Calculated properties

optB88-vdW//rev-vdW-DF2 gives Al(CH3CH(CH2)CH3)2(iPr-amd) adsorbed on Al/Ni-terminated NiAl(110) (iPr-amd: N,N'-diisopropylacetamidinate) (remark: the same calculation in rev-vdW-DF2 missed its lab check on binding energies) a ΔG of adsorption at 200 °C and a pressure of 10 Pa, harmonic adsorbate model of 0.14 eV, a ΔG of adsorption at 300 °C and a pressure of 10 Pa, harmonic adsorbate model of 0.45 eV and a ΔG of adsorption at 400 °C and a pressure of 10 Pa, harmonic adsorbate model of 0.75 eV.

RPBE//rev-vdW-DF2 predicts that O2 on the Si-terminated (111) surface of NiSi2 (remark: the same calculation in rev-vdW-DF2 missed its lab check on binding energies; some starts fell apart, so it may be short-lived) has a ΔG of adsorption at 200 °C and a pressure of 10 Pa, harmonic adsorbate model of -0.26 eV, a ΔG of adsorption at 300 °C and a pressure of 10 Pa, harmonic adsorbate model of -0.04 eV and a ΔG of adsorption at 400 °C and a pressure of 10 Pa, harmonic adsorbate model of 0.18 eV.

r2SCAN+rVV10//rev-vdW-DF2 predicts that RuF5 adsorbed on Ru/Si-terminated CsCl-type RuSi(110) (remark: the same calculation in rev-vdW-DF2 missed its lab check on binding energies; some starts fell apart, so it may be short-lived) has a ΔG of adsorption at 200 °C and a pressure of 10 Pa, harmonic adsorbate model of -3.32 eV, a ΔG of adsorption at 300 °C and a pressure of 10 Pa, harmonic adsorbate model of -3.08 eV and a ΔG of adsorption at 400 °C and a pressure of 10 Pa, harmonic adsorbate model of -2.84 eV.

RPBE//rev-vdW-DF2 predicts that Mo/N-terminated β-Mo2N(001) with adsorbed MoOCl4 (remark: the same calculation in rev-vdW-DF2 missed its lab check on binding energies; some starts fell apart, so it may be short-lived) has a ΔG of adsorption at 200 °C and a pressure of 10 Pa, harmonic adsorbate model of -2.87 eV, a ΔG of adsorption at 300 °C and a pressure of 10 Pa, harmonic adsorbate model of -2.58 eV and a ΔG of adsorption at 400 °C and a pressure of 10 Pa, harmonic adsorbate model of -2.29 eV.

rev-vdW-DF2 predicts that cyclo[CH(SiI3)CHCHCHCH](ads) on CoSi2(111), Si-terminated (remark: this method missed its lab check on binding energies) has a ΔG of adsorption at 200 °C and a pressure of 10 Pa, harmonic adsorbate model of 0.44 eV, a ΔG of adsorption at 300 °C and a pressure of 10 Pa, harmonic adsorbate model of 0.77 eV and a ΔG of adsorption at 400 °C and a pressure of 10 Pa, harmonic adsorbate model of 1.09 eV.

optB88-vdW//rev-vdW-DF2 predicts that HCHO on the Si-terminated IrSi(011) surface (axes b < a < c) (remark: the same calculation in rev-vdW-DF2 missed its lab check on binding energies) has a ΔG of adsorption at 200 °C and a pressure of 10 Pa, harmonic adsorbate model of -0.45 eV, a ΔG of adsorption at 300 °C and a pressure of 10 Pa, harmonic adsorbate model of -0.19 eV and a ΔG of adsorption at 400 °C and a pressure of 10 Pa, harmonic adsorbate model of 0.07 eV.

optB88-vdW//rev-vdW-DF2 gives NiCp(NO) adsorbed on Ni-terminated δ-Ni2Si(100) (axes b < a < c) (remark: the same calculation in rev-vdW-DF2 missed its lab check on binding energies) a ΔG of adsorption at 200 °C and a pressure of 10 Pa, harmonic adsorbate model of -1.55 eV, a ΔG of adsorption at 300 °C and a pressure of 10 Pa, harmonic adsorbate model of -1.27 eV and a ΔG of adsorption at 400 °C and a pressure of 10 Pa, harmonic adsorbate model of -1.00 eV.

r2SCAN+rVV10//rev-vdW-DF2 gives SiBr2Cl2 adsorbed on Si-terminated tetragonal WSi2(112) (remark: the same calculation in rev-vdW-DF2 missed its lab check on binding energies) a ΔG of adsorption at 200 °C and a pressure of 10 Pa, harmonic adsorbate model of 0.80 eV, a ΔG of adsorption at 300 °C and a pressure of 10 Pa, harmonic adsorbate model of 1.06 eV and a ΔG of adsorption at 400 °C and a pressure of 10 Pa, harmonic adsorbate model of 1.32 eV.

rev-vdW-DF2 predicts that cyclo-CH(CH2CH3)CH2CH2CH2CH2_ads at the Ru(10-15) surface (remark: this method missed its lab check on binding energies) has a ΔG of adsorption at 200 °C and a pressure of 10 Pa, harmonic adsorbate model of 0.18 eV, a ΔG of adsorption at 300 °C and a pressure of 10 Pa, harmonic adsorbate model of 0.45 eV and a ΔG of adsorption at 400 °C and a pressure of 10 Pa, harmonic adsorbate model of 0.71 eV.

optB88-vdW//rev-vdW-DF2 gives cyclo[CH2CH2CH2CHCH](ads) on Al3Ta(110), Al-terminated (remark: the same calculation in rev-vdW-DF2 missed its lab check on binding energies) a ΔG of adsorption at 200 °C and a pressure of 10 Pa, harmonic adsorbate model of 0.62 eV, a ΔG of adsorption at 300 °C and a pressure of 10 Pa, harmonic adsorbate model of 0.89 eV and a ΔG of adsorption at 400 °C and a pressure of 10 Pa, harmonic adsorbate model of 1.16 eV.

rev-vdW-DF2 predicts that C2H6 adsorbed on the Al/Co-terminated CoAl(110) surface (remark: this method missed its lab check on binding energies) has a ΔG of adsorption at 200 °C and a pressure of 10 Pa, harmonic adsorbate model of 0.72 eV, a ΔG of adsorption at 300 °C and a pressure of 10 Pa, harmonic adsorbate model of 0.91 eV and a ΔG of adsorption at 400 °C and a pressure of 10 Pa, harmonic adsorbate model of 1.09 eV.

r2SCAN+rVV10//rev-vdW-DF2 predicts that SiI3N(C(CH3)(NCH(CH3)2))(CH(CH3)2) adsorbed on Ni/Si-terminated NiSi(111) (remark: the same calculation in rev-vdW-DF2 missed its lab check on binding energies; a lower, chelated state may have been missed) has a ΔG of adsorption at 200 °C and a pressure of 10 Pa, harmonic adsorbate model of 0.72 eV, a ΔG of adsorption at 300 °C and a pressure of 10 Pa, harmonic adsorbate model of 1.05 eV and a ΔG of adsorption at 400 °C and a pressure of 10 Pa, harmonic adsorbate model of 1.38 eV.

optB88-vdW//rev-vdW-DF2 gives BH2F* on Mo(110) (remark: the same calculation in rev-vdW-DF2 missed its lab check on binding energies) a ΔG of adsorption at 200 °C and a pressure of 10 Pa, harmonic adsorbate model of -0.72 eV, a ΔG of adsorption at 300 °C and a pressure of 10 Pa, harmonic adsorbate model of -0.46 eV and a ΔG of adsorption at 400 °C and a pressure of 10 Pa, harmonic adsorbate model of -0.21 eV.

r2SCAN+rVV10//rev-vdW-DF2 gives Ni(CH2CHCH2)2* on Ni(111) (remark: the same calculation in rev-vdW-DF2 missed its lab check on binding energies) a ΔG of adsorption at 200 °C and a pressure of 10 Pa, harmonic adsorbate model of -1.06 eV, a ΔG of adsorption at 300 °C and a pressure of 10 Pa, harmonic adsorbate model of -0.78 eV and a ΔG of adsorption at 400 °C and a pressure of 10 Pa, harmonic adsorbate model of -0.50 eV.

optB88-vdW//rev-vdW-DF2 gives Mo(C6H6)2 adsorbed on Si-terminated Mo3Si(110) (remark: the same calculation in rev-vdW-DF2 missed its lab check on binding energies) a ΔG of adsorption at 200 °C and a pressure of 10 Pa, harmonic adsorbate model of 0.16 eV, a ΔG of adsorption at 300 °C and a pressure of 10 Pa, harmonic adsorbate model of 0.41 eV and a ΔG of adsorption at 400 °C and a pressure of 10 Pa, harmonic adsorbate model of 0.65 eV.

RPBE//rev-vdW-DF2 predicts that HN(CH3)2 adsorbed on N-terminated ε-TaN(10-11) (remark: the same calculation in rev-vdW-DF2 missed its lab check on binding energies) has a ΔG of adsorption at 200 °C and a pressure of 10 Pa, harmonic adsorbate model of 0.18 eV, a ΔG of adsorption at 300 °C and a pressure of 10 Pa, harmonic adsorbate model of 0.43 eV and a ΔG of adsorption at 400 °C and a pressure of 10 Pa, harmonic adsorbate model of 0.68 eV.

rev-vdW-DF2 predicts that SiCl3OC(CH3)(CHC(CH3)(O)) on the Co/Si-terminated CoSi(100) surface (remark: this method missed its lab check on binding energies; a lower, chelated state may have been missed) has a ΔG of adsorption at 200 °C and a pressure of 10 Pa, harmonic adsorbate model of -0.64 eV, a ΔG of adsorption at 300 °C and a pressure of 10 Pa, harmonic adsorbate model of -0.32 eV and a ΔG of adsorption at 400 °C and a pressure of 10 Pa, harmonic adsorbate model of 0.00 eV.

r2SCAN+rVV10//rev-vdW-DF2 predicts that surface-bound HI on aluminum-terminated θ-CuAl2(001) (remark: the same calculation in rev-vdW-DF2 missed its lab check on binding energies; some starts fell apart, so it may be short-lived) has a ΔG of adsorption at 200 °C and a pressure of 10 Pa, harmonic adsorbate model of 0.73 eV, a ΔG of adsorption at 300 °C and a pressure of 10 Pa, harmonic adsorbate model of 0.94 eV and a ΔG of adsorption at 400 °C and a pressure of 10 Pa, harmonic adsorbate model of 1.15 eV.

optB88-vdW//rev-vdW-DF2 gives CH3CHCH2 adsorbed on the Al/Sc-terminated Al3Sc(111) surface (remark: the same calculation in rev-vdW-DF2 missed its lab check on binding energies) a ΔG of adsorption at 200 °C and a pressure of 10 Pa, harmonic adsorbate model of 0.45 eV, a ΔG of adsorption at 300 °C and a pressure of 10 Pa, harmonic adsorbate model of 0.72 eV and a ΔG of adsorption at 400 °C and a pressure of 10 Pa, harmonic adsorbate model of 0.99 eV.

RPBE//rev-vdW-DF2 gives HCHO(ads) on TiSi2(021) (C49 structure, Si termination, a < c < b) (remark: the same calculation in rev-vdW-DF2 missed its lab check on binding energies; the surface itself rearranges) a ΔG of adsorption at 200 °C and a pressure of 10 Pa, harmonic adsorbate model of 0.22 eV, a ΔG of adsorption at 300 °C and a pressure of 10 Pa, harmonic adsorbate model of 0.49 eV and a ΔG of adsorption at 400 °C and a pressure of 10 Pa, harmonic adsorbate model of 0.75 eV.

r2SCAN+rVV10//rev-vdW-DF2 gives PtO* on Pt(111) (remark: the same calculation in rev-vdW-DF2 missed its lab check on binding energies) a ΔG of adsorption at 200 °C and a pressure of 10 Pa, harmonic adsorbate model of -2.96 eV, a ΔG of adsorption at 300 °C and a pressure of 10 Pa, harmonic adsorbate model of -2.70 eV and a ΔG of adsorption at 400 °C and a pressure of 10 Pa, harmonic adsorbate model of -2.45 eV.

optB88-vdW//rev-vdW-DF2 predicts that Al(CH3)2Cl adsorbed on Al-terminated RuAl(100) (remark: the same calculation in rev-vdW-DF2 missed its lab check on binding energies) has a ΔG of adsorption at 200 °C and a pressure of 10 Pa, harmonic adsorbate model of -0.34 eV, a ΔG of adsorption at 300 °C and a pressure of 10 Pa, harmonic adsorbate model of -0.05 eV and a ΔG of adsorption at 400 °C and a pressure of 10 Pa, harmonic adsorbate model of 0.23 eV.

RPBE//rev-vdW-DF2 gives O2* on Si-terminated t-MoSi2(112) (remark: the same calculation in rev-vdW-DF2 missed its lab check on binding energies; the surface itself rearranges; some starts fell apart, so it may be short-lived) a ΔG of adsorption at 200 °C and a pressure of 10 Pa, harmonic adsorbate model of -0.45 eV, a ΔG of adsorption at 300 °C and a pressure of 10 Pa, harmonic adsorbate model of -0.20 eV and a ΔG of adsorption at 400 °C and a pressure of 10 Pa, harmonic adsorbate model of 0.04 eV.

r2SCAN+rVV10//rev-vdW-DF2 predicts that HMe-amd adsorbed on Ir(111) (HMe-amd: N,N'-dimethylacetamidine) (remark: the same calculation in rev-vdW-DF2 missed its lab check on binding energies) has a ΔG of adsorption at 200 °C and a pressure of 10 Pa, harmonic adsorbate model of -1.01 eV, a ΔG of adsorption at 300 °C and a pressure of 10 Pa, harmonic adsorbate model of -0.68 eV and a ΔG of adsorption at 400 °C and a pressure of 10 Pa, harmonic adsorbate model of -0.35 eV.

r2SCAN+rVV10//rev-vdW-DF2 gives CH3Cl adsorbed on the N/Ti-terminated TiN(100) surface (remark: the same calculation in rev-vdW-DF2 missed its lab check on binding energies) a ΔG of adsorption at 200 °C and a pressure of 10 Pa, harmonic adsorbate model of 0.54 eV, a ΔG of adsorption at 300 °C and a pressure of 10 Pa, harmonic adsorbate model of 0.75 eV and a ΔG of adsorption at 400 °C and a pressure of 10 Pa, harmonic adsorbate model of 0.96 eV.

rev-vdW-DF2 predicts that N2O* on Cu(111) (remark: this method missed its lab check on binding energies) has a ΔG of adsorption at 200 °C and a pressure of 10 Pa, harmonic adsorbate model of 0.82 eV, a ΔG of adsorption at 300 °C and a pressure of 10 Pa, harmonic adsorbate model of 1.01 eV and a ΔG of adsorption at 400 °C and a pressure of 10 Pa, harmonic adsorbate model of 1.20 eV.

RPBE//rev-vdW-DF2 predicts that NH3 adsorbed on Si-terminated HfSi(210) (axes b < c < a) (remark: the same calculation in rev-vdW-DF2 missed its lab check on binding energies) has a ΔG of adsorption at 200 °C and a pressure of 10 Pa, harmonic adsorbate model of 0.22 eV, a ΔG of adsorption at 300 °C and a pressure of 10 Pa, harmonic adsorbate model of 0.44 eV and a ΔG of adsorption at 400 °C and a pressure of 10 Pa, harmonic adsorbate model of 0.65 eV.

r2SCAN+rVV10//rev-vdW-DF2 predicts that RhF5* on Rh(111) (remark: the same calculation in rev-vdW-DF2 missed its lab check on binding energies; the slab's lower magnetic state isn't used) has a ΔG of adsorption at 200 °C and a pressure of 10 Pa, harmonic adsorbate model of -4.10 eV, a ΔG of adsorption at 300 °C and a pressure of 10 Pa, harmonic adsorbate model of -3.82 eV and a ΔG of adsorption at 400 °C and a pressure of 10 Pa, harmonic adsorbate model of -3.53 eV.

RPBE//rev-vdW-DF2 predicts that AlHCl2* on Co(0001) (remark: the same calculation in rev-vdW-DF2 missed its lab check on binding energies; a bond is so stretched that an adsorbate may be little more than its pieces; some starts fell apart, so it may be short-lived) has a ΔG of adsorption at 200 °C and a pressure of 10 Pa, harmonic adsorbate model of 0.66 eV, a ΔG of adsorption at 300 °C and a pressure of 10 Pa, harmonic adsorbate model of 0.91 eV and a ΔG of adsorption at 400 °C and a pressure of 10 Pa, harmonic adsorbate model of 1.15 eV.

RPBE//rev-vdW-DF2 gives CH3CHCH2* on W(110) (remark: the same calculation in rev-vdW-DF2 missed its lab check on binding energies) a ΔG of adsorption at 200 °C and a pressure of 10 Pa, harmonic adsorbate model of 0.43 eV, a ΔG of adsorption at 300 °C and a pressure of 10 Pa, harmonic adsorbate model of 0.71 eV and a ΔG of adsorption at 400 °C and a pressure of 10 Pa, harmonic adsorbate model of 0.98 eV.

rev-vdW-DF2 predicts that SiCl3N(C(CH3)(NCH3))(CH3) adsorbed on Si-terminated MnP-type RhSi(011) (axes b < a < c) (remark: this method missed its lab check on binding energies; a lower, chelated state may have been missed) has a ΔG of adsorption at 200 °C and a pressure of 10 Pa, harmonic adsorbate model of 0.27 eV, a ΔG of adsorption at 300 °C and a pressure of 10 Pa, harmonic adsorbate model of 0.58 eV and a ΔG of adsorption at 400 °C and a pressure of 10 Pa, harmonic adsorbate model of 0.89 eV.

rev-vdW-DF2 gives Al(C2H5)2F adsorbed on an aluminum-terminated γ-TiAl(110) slab (remark: this method missed its lab check on binding energies) a ΔG of adsorption at 200 °C and a pressure of 10 Pa, harmonic adsorbate model of -0.15 eV, a ΔG of adsorption at 300 °C and a pressure of 10 Pa, harmonic adsorbate model of 0.15 eV and a ΔG of adsorption at 400 °C and a pressure of 10 Pa, harmonic adsorbate model of 0.44 eV.